Computed values

gaseous BH(OH)2, name: dihydroxyborane / G0W0@ωB97X-D3(BJ)//ωB97X-D3(BJ) (remark: not checked against measurements) / IE of occupied level 8, numbered from the top with degenerate levels merged 32.0 eV / IE of occupied level 9, numbered from the top with degenerate levels merged 32.9 eV
monoclinic hafnium oxide (P2₁/c), Ta(Hf)–Y(Hf) center, charge +1, spin 1/2, about C1 symmetry, nucleus: Hf with 7 O at 2.03 to 2.29 Å, 2.14 Å from the atom with the most spin / DD-PBE0 on HSE06 geometries / spin-up minus spin-down electron count in the atom's Voronoi cell -0.013 electrons
monoclinic ZrO2 (P21/c), interstitial Zr, net spin 1 μB at charge +3 and 0 μB at charge +2 / HISS (remark: the host also self-traps holes; such values missed their lab check) / PL band width W(0 K) for hole capture by the +2 state 0.49 eV
cyclo[CCCH₂CH₂CHCHCH₂CH₂]* → cyclo[CCCH₂CH₂CCHCH₂CH₂]* + H* on Ir(100) / rev-vdW-DF2 / carbon-hydrogen distance in the activated complex (bond being broken) 1.53 Å / imaginary frequency of the transition state (magnitude, rigid slab) 760 cm⁻¹ / total net Bader charge of the adsorbed species in the TS geometry -0.51 e / zero-point energy correction to the forward activation energy -0.12 eV
otherwise H-covered Si0.25Ge0.75(001)-2×1, band of the rock of SiH3 bonded to Si (mixed with the motion of the slab's own bonds; 4 modes per cell) at the reacting site after the step Si2H6(g) → SiH3* + SiH3* (at the two atoms of one dimer (bare Si and bare Si)), 2.5 nm² cell / r2SCAN+rVV10 (remark: not checked against measurements; the product may have lower forms) / IR band intensity per simulation cell (electric field along the surface normal) 0.8 km/mol
zinc-blende ZnSe (F4̄3m), Li(Zn), charge -1, atom: Se with 3 Zn at 2.41 Å and 1 Li at 2.47 Å, 2.5 Å from the defect / r2SCAN ΔSCF (remark: such values missed their lab check, which had only other elements) / change in selenium 3d binding energy from its perfect-crystal value -0.72 eV / initial-state component of the selenium 3d XPS chemical shift, referenced to the defect-free host -0.82 eV / final-state term of the Se 3d CLS (referenced to the defect-free bulk) 0.10 eV
the transition state for diffusion of O into the Sc-terminated ScSi(010) surface, axes c < a < b, the most weakly bound atom of an adsorbed layer of 10.3 O atoms/nm² (6 per cell), with the others left on the surface, between its most stable site up to 2.15 Å deep and that 2.15 to 4.3 Å deep / rev-vdW-DF2 (remark: the saddle leads to a state with a displaced host atom) / perpendicular height of oxygen measured from the outermost atoms of the clean surface -2.19 Å / nearest O–Si separation 1.72 Å / nearest O–Sc separation 2.01 Å / distance from O to its nearest O neighbor in the adlayer 3.55 Å / q_Bader(O) -1.54 e
CC(O)CC(CF₃)O* dissociating to CCCC(CF₃)O* + O* on Al/Cu-terminated θ-CuAl₂(101) / optB88-vdW//rev-vdW-DF2 (remark: not checked against measurements; the surface itself rearranges) / reaction energy E_rxn, non-interacting separate adsorbates -0.88 eV
reaction Ni(Cp)* + H* → Ni* + CpH* on Al-terminated NiAl(100) / rev-vdW-DF2 (remark: this method missed its lab check; the saddle is only one stage's, and another may be higher; DFT didn't follow the whole path) / activation barrier from reactants adsorbed at infinite separation 1.42 eV
transfer of one hydrogen atom from SiHCl₃* to the surface, leaving SiCl₃*, on Co/Si-terminated CoSi(100) at an initial coverage of 20.5 Co* per nm², 1.17 nm² surface supercell / harmonic transition-state theory on r2SCAN+rVV10//rev-vdW-DF2 (remark: the same calculation in rev-vdW-DF2 missed its lab check on clean surfaces' barriers; the energy of spin polarization is rev-vdW-DF2's; it may split as it lands; the path may rise further; only an estimate, as no saddle converged; the slab's lower magnetic state isn't used; may be too fast, as any rise to the separated fragments isn't counted; further bonds break past the saddle) / log10 of the forward rate constant in s⁻¹ at 200 °C 10.2 / log10 of the forward rate constant in s⁻¹ at 300 °C 10.5 / log10 of the forward rate constant in s⁻¹ at 400 °C 10.7
slab model of the orthorhombic Pca21 Hf₀.₅Zr₀.₅O₂ (001) surface (free-standing, 6 cation layers), P ∥ c, Hf/Zr layer-ordered, 1×2 supercell, passivated by 2 OH⁻ on the +P face and 2 H⁺ on the −P face, 1 Zn_Hf + 1 V_O per 53 Å², dopants in the top cation layer of the +P face / r2SCAN on r2SCAN+rVV10 geometries (remark: the same calculation in r2SCAN+rVV10 missed its lab check; the doped film is only metastable; the doped film is only metastable with the dopants in the middle; includes a rearrangement of a face with the dopants in the middle) / segregation energy from the film center, negative if favorable -0.774 eV per Zn
β-Si₃N₄(0001) terminated with 6.0 OH and 6.0 NH per nm², at an adsorbed HF coverage of 5.3 per nm², surface unit cell of 1.50 nm² / r2SCAN+rVV10 (remark: a rebuilt layer, which a real surface needn't reach; the starting surface has a lower form) / average Bader charge, before surface modification, on surface Si atoms that receive 1 added F 3.23 e / post-modification mean Bader charge of surface Si bound to 1 added F 3.28 e / mean d(Si–N) of intact back bonds, pre-modification, surface Si receiving 1 added F 1.735 Å / dbb(Si–N), mean over intact back bonds, after modification, surface Si bonded to 1 added F 1.716 Å
alpha-quartz silica, S(O)–Sn(Si) center, charge +3, spin 1/2, about C1 symmetry, nucleus: O with 2 Si at 1.62 Å, 2.86 Å from the atom with the most spin / r2SCAN on HSE06 geometries / nuclear quadrupole coupling constant of ¹⁷O -5.08 MHz / spin-up minus spin-down electron count in the atom's Voronoi cell 0.027 electrons
short-circuited TiN(111)/AlN(0001)/TiN(111) capacitor with a wurtzite film and Ti-terminated electrodes, 8 cation planes thick, rock-salt TiN strained to fit the film, abrupt single-domain model, with 2/3 N added for each outermost cation at its top interface / LDA on r2SCAN+rVV10 geometries (remark: not checked against measurements; an electrode reconstructed) / ΔΦBn (mean of top and bottom interfaces, up minus down polarization) -0.19 eV / Eup − E_down per unit area -3.69 J/m^2
bare GaN(10-10), ordered monolayer of the amine C12H27N (R-NH2 → RNH2*, R = dodecyl) / optB88-vdW on rev-vdW-DF2 geometries (remark: not checked against measurements; a small difference, which magnifies errors; at one density or more, protons moved, so the layer isn't quite the equation's product) / reaction energy ΔEr per molecule inserted into the monolayer (from 2.43 to 3.04 molecules/nm², negative if downhill) -4.5 eV / reaction energy ΔEr per molecule inserted into the monolayer (from 3.04 to 4.06 molecules/nm², negative if downhill) -2.7 eV
bare WC(0001), ending in W, ordered monolayer of the carboxylic acid C5H10O2 (R-COOH → RCOO* + ½ H2, R = butyl), 4.55 molecules per nm², 1 per cell / r2SCAN+rVV10 on rev-vdW-DF2 geometries (remark: not checked against measurements) / bare-surface work function Φ0 5.15 eV
magnesium oxide (Fm3̄m), S(O), charge +3, spin 1/2, about C1 symmetry, nucleus: O with 1 S at 1.69 Å and 4 Mg at 2.08 to 2.30 Å, 1.69 Å from the atom with the most spin / DD-PBE0 on HSE06 geometries (remark: this charge is never the stable one) / ¹⁷O Fermi contact term 1.13 MHz / ¹⁷O dipolar hyperfine coupling T (A∥ = a_iso + 2T) -5.61 MHz / nuclear quadrupole coupling constant of ¹⁷O -13.8 MHz / spin-up minus spin-down electron count in the atom's Voronoi cell 0.013 electrons
gas-phase proton-transfer reaction Ti(OH)I₃ + H₂O → Ti(OH)₂I₂ + HI / PBE0-D3(BJ)//ωB97X-D3(BJ) (remark: the same calculation in ωB97M-V missed its lab check on activation energies; a structure keeps a stray imaginary mode) / 298 K activation enthalpy for the singlet channel measured from the separated-reactant asymptote 25.7 kJ mol⁻¹
rhenium interstitial in amorphous TiB₂, starting positions at the largest voids, after relaxation, mean over sites / r2SCAN (remark: not checked against measurements; a learned potential made the glass; the glass settled further at some sites) / solution energy relative to bulk Re -0.38 eV
amorphous Ga-Zn mixed oxide with a molar Ga-to-Zn ratio of 1:5, Ga atom (with a share of the trapped electrons; neighbours O at 1.86, 1.90 and 1.92 Å; nearest metal Ga at 2.55 Å; 1.46 Å from the defect) at an O vacancy (charge 0; the missing O was bonded to 2 Ga and 1 Zn; nearest metals Ga at 1.5 Å, Ga at 1.5 Å, Zn at 2.1 Å, Zn at 3.0 Å and Zn at 3.4 Å) / HSE06 on r2SCAN geometries (remark: such values missed their lab check; a learned potential made the glass; the sign means little, as η is near 1) / NQCC C_Q for Ga-71 -17.5 MHz / quadrupole asymmetry parameter η 0.96
the reaction Zr(CH3)2Cp2* → Zr(CH3)2(Cp)* + (Cp)* on Al-terminated D023-ZrAl3(110) / RPBE//rev-vdW-DF2 (remark: the barrier may be far too high, as the path may not begin at the reactant's lowest pose; the saddle is mainly another motion than the bond's breaking) / apparent activation barrier, referenced to the gas-phase reactant 1.93 eV
[Ir(H₂O)₆]³⁺(aq) + C₂H₃N₃(aq) ⇌ [Ir(C₂H₃N₃)(H₂O)₅]³⁺(aq) + H₂O, ligand, in any protonation state: 1,2,4-triazole / DLPNO-CCSD(T)/CBS//B3LYP-D4 plus ωB97M-V/SMD solvation with no outer waters (remark: the same calculation in ωB97M-V/SMD missed its lab check; the method's mean absolute error on like measurements is 9.5 log units) / lg K for complex formation at 25 °C 12.3
3C-SiC (F-43m), Cr on Si's site, net spin 1 μB at charge +1 and 2 μB at charge 0 / r2SCAN (remark: such values missed their lab check) / relaxation energy in charge state +1, from the equilibrium geometry of charge state 0 0.27 eV / SHR in charge state +1, from the geometry of charge state 0 3.0 / effective vibrational quantum ħΩ at charge +1 along the generalized coordinate Q between charge states +1 and 0 79 meV / relaxation energy in charge state 0, from the equilibrium geometry of charge state +1 0.30 eV / SHR in charge state 0, from the geometry of charge state +1 3.4 / effective vibrational quantum ħΩ at charge 0 along the generalized coordinate Q between charge states +1 and 0 81 meV
H at an O vacancy near the interface of a HfO₂/SiO₂ stack on Si(001), 0.1 Å inside the amorphous SiO₂ layer from interface 1, the top (001) Si face / HSE06 (remark: one site in one model; a metastable level; this method missed its lab check) / Fermi energy relative to the Si VBM at which charge states +1 and 0 are equally stable 0.90 eV / Fermi energy relative to the Si VBM at which charge states 0 and -1 are equally stable 0.76 eV
a-In–Ga–Zn–O with cation ratio In:Ga:Zn = 10:1:1, In atom (bonded to 5 O; 3.22 Å from the defect) at an O vacancy (charge 0; the missing O was bonded to 2 In and 1 Ga; nearest metals Ga at 1.5 Å, In at 1.6 Å, In at 2.3 Å, In at 3.2 Å and In at 3.5 Å) / HSE06 on r2SCAN geometries (remark: such values missed their lab check, which had only other elements; a learned potential made the glass) / nuclear quadrupole interaction constant C_Q(¹¹⁵In) -299 MHz
F_O in amorphous Ga-Zn oxide (Ga:Zn = 1:2), site: O, original bonds: Zn 1.95/1.97/2.00/2.02 Å, Fermi level: CBM, reference states: ½F₂ and ½O₂ / HISS (remark: a learned potential made the glass; not checked against measurements; one site in one model; includes a lasting rearrangement of the glass) / charged-state formation energy (q = +1) -0.96 eV
GaAlAs₂ in the P-4m2 structure with 6.25% substitution of Al by Cd (6.8×10²⁰ cm⁻³), ordered alloy, periodically repeated neutral dopants, lattice constants fixed at the undoped r2SCAN values, no SOC / LAK on r2SCAN geometries (remark: not checked against measurements) / Fermi level position below the valence band maximum 0.159 eV / E_CBM − EF 1.872 eV
Ru at the Ir(111)/TaN(0001) coincidence interface with N-terminated WC-type TaN, area per solute 1.02 nm², supercell with 16:13 surface cells, rotation angle 13.9°, in-plane strains in TaN of 2.7% and 2.7% / RPBE (remark: not checked against measurements; an idealized interface, with no sites tried inside the TaN) / minimum segregation energy over all sites, relative to a substitutional site in bulk Ir (negative if bound) -0.08 eV
amorphous In-Ga mixed oxide with a molar In-to-Ga ratio of 1:5, Ga atom (bonded to 5 O; 3.98 Å from the defect) at interstitial H (charge -1; as H on metal; nearest metals Ga at 1.7 Å, In at 1.8 Å, Ga at 2.3 Å, In at 2.8 Å and Ga at 3.6 Å) / r2SCAN (remark: not checked against measurements; a learned potential made the glass; usually not the lowest form at this charge; without the cell's charged background, about 0.2 eV higher per unit of positive charge; with the core hole its sign may differ) / Ga 1s binding energy shift without final-state effects, relative to the Ga average in the defect-free film 0.30 eV / initial-state Ga 1s core-level binding energy shift relative to the same atom in the defect-free structure 0.04 eV
aqueous conversion of [Fe(C2H3N3)2(H2O)4]²⁺ (octahedral, quintet, ligand bound by 2 ring N, protonated at ring N ×2) to [Fe(C2H3N3)2(H2O)3]²⁺ (trigonal bipyramidal, quintet, ligand bound by 2 ring N, protonated at ring N ×2), balanced by liquid water; ligand, in any protonation state: 1,2,4-triazole / PBE0-D3(BJ)/SMD//B3LYP-D4 with no outer waters (remark: not checked against measurements) / standard-state Gibbs free energy change (25 °C) 0.9 kJ mol⁻¹
niobium nitride (Fm3̄m), fully relaxed (001)[100] shear deformation / RPBE (remark: in r2SCAN the structure is unstable, or nearly so, even before it's strained) / true (Cauchy) shear stress when sheared by 1.4% 0.91 GPa / true (Cauchy) shear stress when sheared by 3.5% 2.53 GPa / true (Cauchy) shear stress when sheared by 7% 5.12 GPa / true (Cauchy) shear stress when sheared by 8.8% 6.08 GPa / true (Cauchy) shear stress when sheared by 10.5% 6.88 GPa / true (Cauchy) shear stress when sheared by 11.3% 7.00 GPa
organosilicate glass (SiCOH) with CH2 as a quarter of its bridges (modelled as Si32C16O48H32), reaction Si-C + H2S → Si-SH + H-C of one molecule with one Si-C bond, at one 1.85 Å bond picked for a low transition state, with the attacked Si bonded to 2 O and 2 C, and the leaving C to 2 H and 2 Si at angles of 106°, 111° and 114° to the bond / r2SCAN on r2SCAN+rVV10 geometries (remark: barely checked against measurements; the glass is a bond-switching model; probably about 0.2 eV too low, to judge by coupled cluster on molecules) / relative TS energy ΔETS (w.r.t. the gas-phase reactant and guest-free glass) 2.06 eV / activation energy Ea from the lowest-energy pre-reaction state at the bond 2.36 eV